Computed values

DD-RSH-CAM run on ordered Hf0.5Zr0.5O2 in Cmmm, orthorhombic, silver replacing hafnium finished: photoluminescence linewidth at 300 K for recombination of a conduction-band electron with the defect in charge state -2 = 0.76 eV
DFT (PBEsol) run on cubic Al in Fm-3m, cubic, randomly distributed substitutional Sb on Al sites, defect-to-lattice-site ratio 2.9:100 finished: smallest nearest-neighbour separation between antimony atoms = 3.15 angstrom, d_min(Sb–Al) = 2.83 angstrom, smallest nearest-neighbour separation between aluminum atoms = 2.73 angstrom
PW6B95-D3(BJ)//ωB97X-D3(BJ) (ωB97X-V for some structures) run on gas-phase silylation Ni(tmeda)Cl2 + SiHCl3 → Ni(SiCl3)(tmeda)Cl + HCl, tmeda: tetramethylethylenediamine (remark: not checked against measurements) finished: transition-state enthalpy relative to the separated reactants at 298 K for the triplet pathway = 113.9 kJ/mol
DFT (r2SCAN) run on amorphous oxide of In and Zn in the atomic ratio 1:3, In atom (neighbours O at 2.07, 2.22, 2.27, 2.27 and 2.37 Å; H at 1.73 Å; nearest metal Zn at 2.90 Å; 1.73 Å from the defect) at an O vacancy with one H 3.4 Å away (charge -1; as H on metal; the missing O was bonded to 3 In and 1 Zn; the metals nearest to the vacant site are In at 1.7 Å, Zn at 2.0 Å, Zn at 2.2 Å, Zn at 2.7 Å and Zn at 3.0 Å) (remark: not checked against measurements; a learned potential made the glass; it may ionize in a larger cell; metals trap two of the electrons, and in HSE06 such forms are almost never as stable as charge +1; without the cell's charged background, about 0.2 eV higher per unit of positive charge; with the core hole its sign may differ) finished: initial-state In 1s core-level binding energy shift relative to the In average in the defect-free film = -0.08 eV, initial-state contribution to the In 1s binding energy shift, referenced to the same atom with no defect present = 0.04 eV
HSE06 on r2SCAN geometries run on Se-doped BP (F-43m, 6.7×10²⁰ cm⁻³, 1.56% of P sites substituted), without spin-orbit coupling, periodic arrangement of neutral dopant atoms, undoped bulk r2SCAN cell dimensions (remark: not checked against measurements) finished: E_F − E_C (rigid-band approximation, undoped host at the same electron concentration) = 0.200 eV, Fermi-level density of states N(E_F) for the same number of electrons in rigid host bands = 5.2e+21 per eV per cm³
HSE06 on r2SCAN geometries run on amorphous oxide of In and Zn in the atomic ratio 1:1, O atom (bonded to 2 In and 2 Zn at 1.96 to 2.24 Å), undefected host, quenched structure no. 5 (remark: such values missed their lab check; a learned potential made the glass) finished: electric quadrupole coupling constant C_Q of the O-17 nucleus = -3.54 MHz
optB88-vdW on rev-vdW-DF2 geometries run on adsorbate-free AlN(10-10), ordered monolayer of the thiol C11H22S (R-SH → RS* + H*, R = undec-10-enyl, H* on a surface anion) (remark: not checked against measurements; a small difference, which magnifies errors) finished: differential reaction energy per molecule from 2.59 to 3.24 molecules/nm² (negative = favorable) = -4.3 eV, differential reaction energy per molecule from 3.24 to 4.32 molecules/nm² (negative = favorable) = -4.1 eV
DFT (r2SCAN) run on zinc-blende InP, pair made of silicon replacing indium and a phosphorus monovacancy, charge 0, Cs symmetry, local vibrational mode: the 2nd highest of 6 finished: kinetic energy distribution (KED) fraction for the Si atom in the defect = 0.37, squared amplitude of the normalized mass-weighted eigenvector on a P atom 2.38 Å from the defect Si = 0.20, fraction of the mode's kinetic energy on a P atom 2.36 Å from the defect's Si atom (larger fraction of 2 such atoms) = 0.18, kinetic energy fraction of the mode localized on the smaller contributor of the 2 P neighbors at 2.36 Å from the defect Si = 0.17, displacement angle θ relative to ⟨100⟩ (defect Si) = 20 °